Computed values

periclase (MgO), Na atom occupying a Mg lattice site adjacent to a Li atom occupying a Mg lattice site (Na_{Mg}–Li_{Mg}), ground-state structure at each charge state q
functional: DD-r2SCAN
remark: the supercell may bias an open shell's anisotropy; not checked against measurements
algebraically smallest eigenvalue of P_ij, the elastic dipole tensor, in the -1 charge state with E_F at the valence-band edge (positive if the crystal expands): 4.6 eV
elastic dipole P_mid (intermediate eigenvalue, positive for outward expansion of the crystal), charge -1, E_F = VBM: 7.1 eV
most positive principal value of the elastic dipole tensor for charge state -1, Fermi level pinned at the VBM (positive for an expansive defect): 9.1 eV

InAlP2 (P-4m2) with Si on 6.25% of the P sites (1.4×10²¹ cm⁻³), ordered alloy, periodic array of neutral dopants, at the undoped r2SCAN lattice, no spin-orbit coupling
functional: LAK on r2SCAN geometries
remark: the same calculation in HSE06 missed its lab check
calculated Δ(E_C − E_V) on doping for the host-like band edges: -0.234 eV

freestanding 2H-phase WSe2 monolayer with one W atom replaced by Ti under 2% in-plane biaxial compression
functional: dielectric-dependent range-separated hybrid r2SCAN
remark: such values missed their lab check
transition level ε(1+/0) measured from the VBM: 0.18 eV
transition level ε(1+/0) measured down from the CBM: 2.48 eV
ε(+1/0) vs. vacuum: -5.52 eV
transition level ε(0/1-) measured from the VBM: 1.01 eV
transition level ε(0/1-) measured down from the CBM: 1.66 eV
ε(0/-1) vs. vacuum: -4.69 eV

amorphous In-Ga-Zn oxide (In:Ga:Zn = 3:2:1), In atom (bonded to 6 O; 3.84 Å from the defect) at an O vacancy holding one H (charge -1; as H on metal; the missing O was bonded to 2 In and 1 Ga; nearest metals Ga at 1.7 Å, In at 1.8 Å, In at 2.2 Å, Ga at 3.1 Å and Ga at 3.4 Å)
functional: DFT (r2SCAN)
remark: not checked against measurements; a learned potential made the glass; it may ionize in a larger cell; metals trap two of the electrons, and in HSE06 such forms are almost never as stable as charge +1; without the cell's charged background, about 0.2 eV higher per unit of positive charge; with the core hole its sign may differ
initial-state chemical shift of the In 1s binding energy from its mean in the defect-free film: 0.03 eV
initial-state ΔBE(In 1s) vs. the same atom without the defect: -0.02 eV

NF3 adsorbed on Si(110)-(1×1)-H with monolayer H termination of the top Si atoms, non-dissociative adsorption, θ = 0.80 nm⁻²
functional: r2SCAN+rVV10
remark: at best metastable, as a reacted form is lower in r2SCAN+rVV10
shortest non-bonded adsorbate N to surface Si distance: 3.41 Å
largest F-N bond length change upon adsorption: -0.001 Å

reaction Al(iPr-amd)(CH3)* → Al(iPr-amd)* + CH3* on Al/Cu-terminated θ-CuAl2(101), iPr-amd: N,N'-diisopropylacetamidinate
functional: RPBE//rev-vdW-DF2
activation energy from the adsorbed reactant: 0.17 eV

wurtzite AlN [P63mc], Y on Al's site next to a vacancy of N, charge 0, spin 1/2, about Cs symmetry, nucleus: Al with 3 N at 1.86 to 1.93 Å, 2.98 Å from the atom with the most spin, mean of 2 alike
functional: r2SCAN on HSE06 geometries
spin density integrated over the atom's Voronoi cell: 0.077 electrons

CuBe [Pm-3m], (110) surface, 17.0 Å slab, relaxed in the 1×1 cell, cut between atomic planes 1.89 Å apart, with Cu and Be outermost on both sides, for the outermost Cu atom
functional: DFT (r2SCAN)
atomic displacement along the outward surface normal from the bulk-truncated position: -0.04 Å
in-plane shift Δr_∥ from the bulk lattice site: 0.00 Å
Bader charge: -1.37 e
minimum Cu-Be distance: 2.263 Å

F/ZrN(100) with 2.4 F atoms nm⁻² adsorbed on the originally clean surface, cell area 0.84 nm²
functional: r2SCAN+rVV10
work function: 3.78 eV
modification-induced work function change, ΔΦ: 1.49 eV

the reaction (CH3)3CNH2* → CH3C(CH2)(CH3)NH2* + H* on Ir(111) precovered with 2.9 PF3 per nm², 1.03 nm² cell
functional: RPBE//rev-vdW-DF2
remark: any barrier to entering the layer is left out
TS energy vs. gas-phase reactant: 0.84 eV

α-Al2O3 [R-3c], Co atom occupying an Al lattice site (Co_{Al}), charge -2, spin 1, about C3 symmetry, nucleus: Co with 6 O at 2.04 to 2.18 Å, part of the defect and with the most spin
functional: hybrid DFT (HSE06)
spin density integrated over the atom's Voronoi cell: 1.885 electrons
site-projected net spin of s character (PAW sphere): 0.003 electrons
site-projected net spin of p character (PAW sphere): 0.009 electrons
d-orbital spin population in the atom's PAW sphere: 1.883 electrons

bare Ru(0001), band of the scissor of NH2 bonded to two Ru (one mode per cell) at the reacting site before the step NH2* → NH* + H* (earlier: NH2 is adsorbed alone), 1.0 nm² cell
functional: rev-vdW-DF2
remark: such values missed their lab check in r2SCAN+rVV10
band position (harmonic approximation): 1499 cm^-1

amorphous indium gallium zinc oxide with an atomic ratio of In:Ga:Zn = 2:3:1, Zn atom (bonded to 4 O; 2.96 Å from the defect) at an O vacancy (charge +2; the missing O was bonded to 1 In and 2 Ga; nearest metals Ga at 2.2 Å, In at 2.2 Å, Ga at 2.8 Å, Zn at 3.0 Å and In at 3.1 Å)
functional: LAK on r2SCAN geometries
remark: such values missed their lab check; a learned potential made the glass
⁶⁷Zn quadrupolar coupling constant C_Q: -11.2 MHz

the gas-phase dissociative electron attachment e⁻ + HfCl3(OAc) → HfCl3 + OAc⁻
functional: CCSD(T)//ωB97X-D3(BJ)
remark: not checked against measurements
minimum energy thermochemically required for the reaction at 0 K: 2.54 eV

4H-SiC(0001) surface with one OH bonded to each topmost Si atom, surface O atom (bonded to H and Si, and to Al of the adsorbate; donating an H bond to O; 0.1 Å above the adsorbate-free surface's top heavy atom) beside intact adsorbed AlMe2(OiPr), coverage 1.02 × 10¹⁴ cm⁻²
functional: r2SCAN ΔSCF on r2SCAN+rVV10 geometries
remark: its lab check passed, but had no case like this; an idealized termination
O 1s BE (vs. E_vac of the adsorbate-free surface, one-point calibration to experiment): 537.60 eV

hydroxylated (0001) face of La2O3 in the hexagonal phase with an areal density of 10.0 OH per nm², band of the O-H stretch of OH bonded to three La (the higher in wavenumber of 2 such; 3 modes per cell) at the reacting site before the step O-H* + MoO2Cl2 → O-MoO2Cl* + HCl, simulation cell of 1.2 nm²
functional: rev-vdW-DF2
remark: not checked against measurements; one of several forms of this termination
infrared intensity per cell for polarization perpendicular to the surface: 20 km/mol